First-principles data

According to a collision-limit estimate on r2SCAN-D4//PBE0-D3(BJ), the gas-phase reaction PH2 → PH + H (remark: not checked against measurements) has a log10(k∞,max/s⁻¹) at 200 °C of -19.6, a log10(k∞,max/s⁻¹) at 300 °C of -13.4 and a log10(k∞,max/s⁻¹) at 400 °C of -9.1.
According to a collision-limit estimate on ωB97M(2)//PBE0-D3(BJ), the gas-phase reaction Pb(NMe2)4 → Pb(NMe2)3 + NMe2 (remark: not checked against measurements) has a log10(k∞,max/s⁻¹) at 200 °C of 8.5, a log10(k∞,max/s⁻¹) at 300 °C of 10.7 and a log10(k∞,max/s⁻¹) at 400 °C of 12.3.
According to a collision-limit estimate on ωB97M-V//PBE0-D3(BJ), the gas-phase reaction AlH2(nPr) → AlH2 + nPr (remark: not checked against measurements) has a log10(k∞,max/s⁻¹) at 200 °C of -18.1, a log10(k∞,max/s⁻¹) at 300 °C of -11.7 and a log10(k∞,max/s⁻¹) at 400 °C of -7.2.
According to a collision-limit estimate on r2SCAN-D4//PBE0-D3(BJ), the gas-phase reaction GeF2(OH)2 → GeF(OH)2 + F (remark: not checked against measurements) has a log10(k∞,max/s⁻¹) at 200 °C of -39.5, a log10(k∞,max/s⁻¹) at 300 °C of -29.6 and a log10(k∞,max/s⁻¹) at 400 °C of -22.6.
According to a collision-limit estimate on ωB97M-V//PBE0-D3(BJ), the gas-phase reaction Ti(MeCp)H3 → Ti(MeCp)H2 + H (remark: not checked against measurements) has a log10(k∞,max/s⁻¹) at 200 °C of -7.9, a log10(k∞,max/s⁻¹) at 300 °C of -3.4 and a log10(k∞,max/s⁻¹) at 400 °C of -0.3.
According to a collision-limit estimate on r2SCAN-D4//PBE0-D3(BJ), the gas-phase reaction WO(NH2)4 → WO(NH2)3 + NH2 (remark: not checked against measurements) has a log10(k∞,max/s⁻¹) at 200 °C of -12.3, a log10(k∞,max/s⁻¹) at 300 °C of -6.8 and a log10(k∞,max/s⁻¹) at 400 °C of -2.9.
According to a collision-limit estimate on PBE0-D3(BJ), the gas-phase reaction Pb(OtBu)4 → Pb(OtBu)3 + OtBu (remark: not checked against measurements) has a log10(k∞,max/s⁻¹) at 200 °C of 1.0, a log10(k∞,max/s⁻¹) at 300 °C of 4.5 and a log10(k∞,max/s⁻¹) at 400 °C of 7.0.
At the a collision-limit estimate on ωB97M-V//PBE0-D3(BJ) level, the gas-phase reaction Cr(CO)5(NMe3) → Cr(CO)4(NMe3) + CO (remark: not checked against measurements) shows a log10(k∞,max/s⁻¹) at 200 °C of 4.7, a log10(k∞,max/s⁻¹) at 300 °C of 7.2 and a log10(k∞,max/s⁻¹) at 400 °C of 9.0.
At the a collision-limit estimate on ωB97M-V//PBE0-D3(BJ) level, the gas-phase reaction WO2 → WO + O (remark: not checked against measurements; unsure, as CCSD(T) disagrees; spin-contaminated; spin-orbit coupling is treated only roughly; a ground state's spin is unsure) shows a log10(k∞,max/s⁻¹) at 200 °C of -53.4, a log10(k∞,max/s⁻¹) at 300 °C of -41.2 and a log10(k∞,max/s⁻¹) at 400 °C of -32.6.
At the a collision-limit estimate on ωB97M(2)//PBE0-D3(BJ) level, the gas-phase reaction ZrCp(OH)3 → ZrCp(OH)2 + OH (remark: not checked against measurements) shows a log10(k∞,max/s⁻¹) at 200 °C of -37.8, a log10(k∞,max/s⁻¹) at 300 °C of -28.5 and a log10(k∞,max/s⁻¹) at 400 °C of -21.9.
At the a collision-limit estimate on ωB97M(2)//PBE0-D3(BJ) level, the gas-phase reaction PCl2 → PCl + Cl (remark: not checked against measurements) shows a log10(k∞,max/s⁻¹) at 200 °C of -19.4, a log10(k∞,max/s⁻¹) at 300 °C of -13.3 and a log10(k∞,max/s⁻¹) at 400 °C of -9.0.
At the a collision-limit estimate on ωB97M(2)//PBE0-D3(BJ) level, the gas-phase reaction InCl2(NMe2) → InCl(NMe2) + Cl (remark: not checked against measurements) shows a log10(k∞,max/s⁻¹) at 200 °C of -22.7, a log10(k∞,max/s⁻¹) at 300 °C of -15.5 and a log10(k∞,max/s⁻¹) at 400 °C of -10.5.
According to a collision-limit estimate on ωB97M-V//PBE0-D3(BJ), the gas-phase reaction AlCpCl2 → AlCpCl + Cl (remark: not checked against measurements) has a log10(k∞,max/s⁻¹) at 200 °C of -36.1, a log10(k∞,max/s⁻¹) at 300 °C of -26.8 and a log10(k∞,max/s⁻¹) at 400 °C of -20.4.
According to a collision-limit estimate on CCSD(T)//PBE0-D3(BJ), the gas-phase reaction AuMe3(PH3) → AuMe3 + PH3 (remark: not checked against measurements) has a log10(k∞,max/s⁻¹) at 200 °C of 5.3, a log10(k∞,max/s⁻¹) at 300 °C of 7.4 and a log10(k∞,max/s⁻¹) at 400 °C of 8.9.
At the a collision-limit estimate on r2SCAN-D4//PBE0-D3(BJ) level, the gas-phase reaction LaCl3(CO) → LaCl3 + CO (remark: not checked against measurements) shows a log10(k∞,max/s⁻¹) at 200 °C of 12.0 and a log10(k∞,max/s⁻¹) at 300 °C of 12.9.
At the a collision-limit estimate on PBE0-D3(BJ) level, the gas-phase reaction SiCl2(NHMe2) → SiCl2 + HNMe2 (remark: not checked against measurements) shows a log10(k∞,max/s⁻¹) at 200 °C of 5.2, a log10(k∞,max/s⁻¹) at 300 °C of 7.5 and a log10(k∞,max/s⁻¹) at 400 °C of 9.2.
According to a collision-limit estimate on CCSD(T)//PBE0-D3(BJ), the gas-phase reaction SiMe3(NCO) → SiMe3 + NCO (remark: not checked against measurements) has a log10(k∞,max/s⁻¹) at 200 °C of -38.9, a log10(k∞,max/s⁻¹) at 300 °C of -28.9 and a log10(k∞,max/s⁻¹) at 400 °C of -21.8.
At the a collision-limit estimate on PBE0-D3(BJ) level, the gas-phase reaction SiMe3(OMe) → SiMe2(OMe) + Me (remark: not checked against measurements) shows a log10(k∞,max/s⁻¹) at 200 °C of -22.6, a log10(k∞,max/s⁻¹) at 300 °C of -15.3 and a log10(k∞,max/s⁻¹) at 400 °C of -10.3.
According to a collision-limit estimate on CCSD(T)//PBE0-D3(BJ), the gas-phase reaction ZrEt(OMe)3 → Zr(OMe)3 + Et (remark: not checked against measurements) has a log10(k∞,max/s⁻¹) at 200 °C of -10.4, a log10(k∞,max/s⁻¹) at 300 °C of -5.1 and a log10(k∞,max/s⁻¹) at 400 °C of -1.3.
According to a collision-limit estimate on ωB97M-V//PBE0-D3(BJ), the gas-phase reaction ZnHEt → ZnH + Et (remark: not checked against measurements) has a log10(k∞,max/s⁻¹) at 200 °C of -12.7, a log10(k∞,max/s⁻¹) at 300 °C of -7.3 and a log10(k∞,max/s⁻¹) at 400 °C of -3.6.
At the a collision-limit estimate on ωB97M-V//PBE0-D3(BJ) level, the gas-phase reaction MoEt6 → MoEt5 + Et (remark: not checked against measurements) shows a log10(k∞,max/s⁻¹) at 200 °C of 12.7.
According to a collision-limit estimate on ωB97M-V//PBE0-D3(BJ), the gas-phase reaction ZnMe(OH) → ZnMe + OH (remark: not checked against measurements) has a log10(k∞,max/s⁻¹) at 200 °C of -30.1, a log10(k∞,max/s⁻¹) at 300 °C of -21.9 and a log10(k∞,max/s⁻¹) at 400 °C of -16.2.
At the a collision-limit estimate on CCSD(T)//PBE0-D3(BJ) level, the gas-phase reaction MnCp(CO)2(NMe3) → MnCp(CO)(NMe3) + CO (remark: not checked against measurements; a ground state's spin is unsure) shows a log10(k∞,max/s⁻¹) at 200 °C of 0.3, a log10(k∞,max/s⁻¹) at 300 °C of 3.7 and a log10(k∞,max/s⁻¹) at 400 °C of 6.1.
At the a collision-limit estimate on ωB97M-V//PBE0-D3(BJ) level, the gas-phase reaction Sb(CF3)Cl2 → SbCl2 + CF3 (remark: not checked against measurements) shows a log10(k∞,max/s⁻¹) at 200 °C of -5.5, a log10(k∞,max/s⁻¹) at 300 °C of -1.2 and a log10(k∞,max/s⁻¹) at 400 °C of 1.8.
At the a collision-limit estimate on PBE0-D3(BJ) level, the gas-phase reaction BeH2 → BeH + H (remark: not checked against measurements) shows a log10(k∞,max/s⁻¹) at 200 °C of -24.3, a log10(k∞,max/s⁻¹) at 300 °C of -17.1 and a log10(k∞,max/s⁻¹) at 400 °C of -12.1.
At the a collision-limit estimate on CCSD(T)//PBE0-D3(BJ) level, the gas-phase reaction AsMe2(NiPr2) → AsMe2 + NiPr2 (remark: not checked against measurements) shows a log10(k∞,max/s⁻¹) at 200 °C of -5.6, a log10(k∞,max/s⁻¹) at 300 °C of -1.1 and a log10(k∞,max/s⁻¹) at 400 °C of 2.0.
At the a collision-limit estimate on r2SCAN-D4//PBE0-D3(BJ) level, the gas-phase reaction ZnCl(acac) → Zn(acac) + Cl (acac: acetylacetonato) (remark: not checked against measurements) shows a log10(k∞,max/s⁻¹) at 200 °C of -32.0, a log10(k∞,max/s⁻¹) at 300 °C of -23.5 and a log10(k∞,max/s⁻¹) at 400 °C of -17.4.
At the a collision-limit estimate on PBE0-D3(BJ) level, the gas-phase reaction RhCp(C2H4)(CO) → RhCp(C2H4) + CO (remark: not checked against measurements) shows a log10(k∞,max/s⁻¹) at 200 °C of -6.3, a log10(k∞,max/s⁻¹) at 300 °C of -2.1 and a log10(k∞,max/s⁻¹) at 400 °C of 0.9.
At the a collision-limit estimate on PBE0-D3(BJ) level, the gas-phase reaction Zn(iPr-fmd)2 → Zn(iPr-fmd) + iPr-fmd (iPr-fmd: N,N'-diisopropylformamidinato) (remark: not checked against measurements) shows a log10(k∞,max/s⁻¹) at 200 °C of -18.2, a log10(k∞,max/s⁻¹) at 300 °C of -11.2 and a log10(k∞,max/s⁻¹) at 400 °C of -6.3.
According to a collision-limit estimate on r2SCAN-D4//PBE0-D3(BJ), the gas-phase reaction AlCl2(OEt) → AlCl(OEt) + Cl (remark: not checked against measurements) has a log10(k∞,max/s⁻¹) at 200 °C of -36.1, a log10(k∞,max/s⁻¹) at 300 °C of -26.8 and a log10(k∞,max/s⁻¹) at 400 °C of -20.3.
According to a collision-limit estimate on ωB97M-V//PBE0-D3(BJ), the gas-phase reaction InH2F → InHF + H (remark: not checked against measurements) has a log10(k∞,max/s⁻¹) at 200 °C of -15.6, a log10(k∞,max/s⁻¹) at 300 °C of -9.9 and a log10(k∞,max/s⁻¹) at 400 °C of -6.0.
According to a collision-limit estimate on ωB97M(2)//PBE0-D3(BJ), the gas-phase reaction GaHEt2 → GaEt2 + H (remark: not checked against measurements) has a log10(k∞,max/s⁻¹) at 200 °C of -20.9, a log10(k∞,max/s⁻¹) at 300 °C of -14.4 and a log10(k∞,max/s⁻¹) at 400 °C of -9.8.